First-principles data

When an O vacancy near the interface of orthorhombic Hf0.5Zr0.5O2(100) on amorphous SiO2 (0.3 Å into the orthorhombic Hf0.5Zr0.5O2 from interface 1) is calculated with TASK (remark: one site in one model; a metastable level in HSE06; the same calculation in HSE06 missed its lab check), the ε(+2/+1) above the valence band of orthorhombic-phase Hf0.5Zr0.5O2 is 4.04 eV and the ε(+1/0) above the valence band of orthorhombic-phase Hf0.5Zr0.5O2 is 2.88 eV.